First-principles data

Task: estimate the r2SCAN+rVV10//rev-vdW-DF2 result for H transfer from adsorbed N$_{2}$H$_{4}$ to the surface, leaving adsorbed NH$_{2}$NH, on Rh(211) already bearing 1.7 MeCp ligands per square nanometer (1.78 nm² of surface per periodic cell) (remark: the same calculation in rev-vdW-DF2 missed its lab check on clean surfaces' barriers; the layer has a lower arrangement that the search missed; the slab's lower magnetic state isn't used).
Answer: reaction barrier measured from the adsorbed reactant 0.70 eV and reverse barrier height, E$_{b}$,rev, from products at infinite separation on the surface 1.20 eV

Task: estimate the rev-vdW-DF2 result for the reaction Ru(EtCp)(dmpd)* → Ru(cyclo[C(CH2CH3)CCHCHCH])(dmpd)* + H* on Ru(10-15) precovered with 11.8 H per nm² (1.69 nm² cell, dmpd: 2,4-dimethylpentadienyl) (remark: this method missed its lab check on clean surfaces' barriers; the barrier may be far too high, as the path may not begin at the reactant's lowest pose).
Answer: reaction barrier measured from the adsorbed reactant 1.04 eV and saddle-point energy with respect to the gaseous reactant -1.76 eV

Q: What does RPBE//rev-vdW-DF2 give for the reaction MoO2(acac)2* → MoO2(acac)* + acac* on Mo(110) precovered with 1.1 acac per nm² (1.75 nm² cell, acac: acetylacetonate) (remark: the program warned about an electronic state; the barrier may be far too high, as the path may not begin at the reactant's lowest pose; the search may have missed a lower arrangement of the layer)?
A: The reaction barrier measured from the adsorbed reactant is 0.37 eV.

Task: estimate the RPBE//rev-vdW-DF2 result for the reaction Ni(iPr-amd)2* → Ni(iPr-amd)* + iPr-amd* on Ni/Si-terminated NiSi(111) precovered with 0.6 iPr-amd per nm² (1.54 nm² cell, iPr-amd: N,N'-diisopropylacetamidinate) (remark: the surface itself rearranges; the layer rearranges into a higher form than its reference, and a lower one may exist; DFT didn't follow the whole path; the reactant is unbound in this method, so this means little).
Answer: reaction barrier measured from the adsorbed reactant 1.12 eV